DFT results

Q: What does HSE give for Al2BP3 [P3m1] (at 4.5 GPa)?
A: The computed band gap is 1.67 eV.

Task: estimate the HSE result for TiNbNi2Zn2 [P-3m1] (+2% uniaxial strain along [1-100]).
Answer: volume 13.6 Å³/atom

Q: What does r²SCAN give for Be1 Se2 Zn1 [R-3m, #166]?
A: The density is 5.737 g/cm³, the mean distance to the nearest neighbour is 2.528 Å, the lattice constant a is 3.611 Å, the lattice constant c is 17.86 Å and the mean distance from the Be site to its 6 nearest neighbours is 2.492 Å.

Q: What does DFT-LDA give for Mn1 Nb1 Ta1 [Imma, #74]?
A: The density of states within about 0.2 eV of the Fermi level is 1.009 states/eV per atom, the spin polarisation near the Fermi level is 29.01 % and the largest spin moment on one atom is 0.931 μB.